Calculations on the reaction O-[C3H9Si]* + Ru(EtCp)2 → O-Ru(EtCp)* + [C3H9Si]EtCp (Ru(EtCp)2 = bis(ethylcyclopentadienyl)ruthenium) at a full inhibitor layer of (dimethylamino)trimethylsilane (bound by SiMe3(NMe2) + H* → SiC3H9* + C2H7N; 0.7 per nm²) on SiOCH model surface of methylated a-SiO2 (2.8 Si-CH3/nm², 1.4 OH/nm²) (surface cell area 1.45 nm², p = 10 Pa) with transition-state theory on rev-vdW-DF2//r²SCAN+rVV10 (remark: not checked against measurements; a higher saddle may lie on the way; from a constrained structure, not a true saddle; one patch of a glass that a learned potential made; the slab may have a lower form; with estimated vibrations) yield a log10 of the net rate per site in s⁻¹ at 150 °C, ignoring competing reactions of -38.2, a log10 of the net rate per site in s⁻¹ at 250 °C, ignoring competing reactions of -31.1 and a log10 of the net rate per site in s⁻¹ at 350 °C, ignoring competing reactions of -26.3.